DFT results

With HSEsol, we obtain for a free-standing 2D crystal of ordered W₀.₅Mo₀.₅S₁.₅Se₀.₅ (space group C2/m) (3-layer stack) a theoretical smallest valence-to-conduction band gap at the same k-point of 1.950 eV and a hole eff. mass (directional harmonic avg.) of 0.766 m_e. With HISS, we obtain for SnAuSbTe₃ (010) (space group P2₁/m) (8.6 Å slab) a theoretical smallest valence-to-conduction band gap at the same k-point of 1.185 eV. With GW (G0W0@PBEsol), we obtain for a free-standing 2D crystal of 1T-calcium iodide (layer count 1) a theoretical smallest valence-to-conduction band gap at the same k-point of 7.395 eV. With DFT-r2SCAN, we obtain for ZrAl₂PbO₆ (112̄0) (space group P3̄m1) (5.2 Å slab) a theoretical smallest valence-to-conduction band gap at the same k-point of 2.135 eV.